Simulation summary

r2SCAN+rVV10 predicts that WInO4(0 1 0) surface (Cmmm) (3.5 Å thick) has a surface formation energy of 1.04 J m⁻².
GGA-PBEsol gives ordered GaP0.5As0.5(0 1 0) surface (P21/m) (17.6 Å thick) an E_vac − E_CBM of 4.26 eV.
HSE06 hybrid DFT gives the Pb_V defect (6-fold site) in V3B2 (P4/mbm) (substituted fraction x = 1/18) a substitution energy E_sub of 7.34 eV.
r2SCAN meta-GGA predicts that Pd5CdP (P4/mmm) has a DOS near EF (about ±0.4 eV) of 0.370 states/eV per atom.
GGA-PBEsol predicts that the (11-20) surface of SrSbAsO6 (P312) (5.1 Å film) has an IP of 6.43 eV.
HSE06 hybrid DFT predicts that LaPd4Sn2(0 0 1) surface (P42/mnm) (8.5 Å thick) has a theoretical Eg of 0.00 eV.
GGA-PBEsol predicts that the V_Mo^{0} defect (site 2 of 2) in ordered W0.5Mo0.5S1.5Se0.5 (Imm2) (24-atom supercell) has a net magnetic moment of the simulation cell (spin only) of 0.000 Bohr magnetons and a maximum local spin moment of 0.000 Bohr magnetons.
mBEEF predicts that the V_Ga^{0} defect (site 1 of 2) in manganese gallate (MnGa2O4) (I-4) (35-atom cell, chemical potentials of the pure elements) (remark: doubtful: it includes the strain energy of another functional's geometry) has an E_f of 5.71 eV.
r2SCAN meta-GGA gives CuSbTe (Pnma) a B0 of 52 GPa.
PBEsol+SOC predicts that Ta2CN (P-6m2) has a DOS near EF (about ±0.4 eV) of 0.495 states/eV per atom.
r2SCAN+SOC gives ZrPtSi2(0 0 1) surface (Cmcm) (9.8 Å thick) (remark: doubtful: it includes the strain energy of another functional's geometry) a surface formation energy of 1.63 J m⁻².
r2SCAN+SOC gives ordered Hg0.5Zn0.5S0.5Se0.5(0 1 0) surface (Pm) (6.0 Å thick) (remark: doubtful: it includes the strain energy of another functional's geometry) a surface formation energy of 0.29 J m⁻².